[DFT (r2SCAN)] Ce3AlN (Pm-3m), Pb substituting for Al, 1 in 7 (remark: doubtful): substitutional energy = -0.90 eV
[hybrid DFT (HSE06)] MgCrGaS4 (Imma), neutral Ga-on-Cr antisite defect (Ga_Cr), 28 atoms per supercell, pure elements as reference (remark: doubtful: it includes the strain energy of another functional's geometry): E_form = 1.11 eV
[HISS] Th2S2SeH2, Ce-on-Th substitution (Ce_Th) in a sheet, 12.5% Ce doping (remark: doubtful): ionization potential (IP) = 8.30 eV
[DFT (PBEsol)] (0001) Cr3Fe surface (R-3m), 4.0 Å slab: work function = 4.11 eV
[DFT (r2SCAN)] wurtzite InP, Sb-on-P substitution (Sb_P), 5.56% Sb doping: a = 4.193 Å, c lattice constant = 6.888 Å, average nearest-neighbor distance at the 4-coordinate dopant site = 2.756 Å, volumetric strain based on volume per atom = 1.784 %
[hybrid DFT (HSE06)] ordered Sn0.5Ge0.5Bi2Te4, Sb-on-Bi substitution (Sb_Bi) (site 1 of 2) in a sheet, 12.5% Sb doping: calculated maximum gap around the Fermi energy = 1.000 eV, calculated energy separation between the highest filled and lowest empty states = 1.000 eV
[r²SCAN-L] HfNbSn2S8 (P3m1), Br-on-S substitution (Br_S) (site 7 of 8), 1/24 substitution (remark: doubtful: the cells may differ in a second way, such as a distortion that only some of them made, so their differences needn't come from the stated change): electronic DOS in a window of about ±0.4 eV centered on the Fermi energy = 0.305 states/eV per atom
[DFT (PBEsol)] La3PtTe2 (I4/mmm): volume per atom = 30.9 Å3/atom
[SCAN] SrCa8Pd6 (R-3), neutral Sr interstitial, 30-atom cell, from the pure elements (remark: doubtful: it includes the strain energy of another functional's geometry): E_form = 0.39 eV
[hybrid DFT (HSE06)] Mg7In (Fm-3m), Sn substituting for In, 1 in 8 (remark: doubtful): substitutional energy = -0.04 eV
[r²SCAN-L] Ca5Sc3 (Cmmm) (remark: doubtful: it includes the strain energy of another functional's geometry): ΔE_f = 0.26 eV/atom
[DFT (r2SCAN)] V5P3N (P63/mcm), neutral V vacancy (8-fold site), 36-atom cell: electronic DOS in a window of about ±0.4 eV centered on the Fermi energy = 0.754 states/eV per atom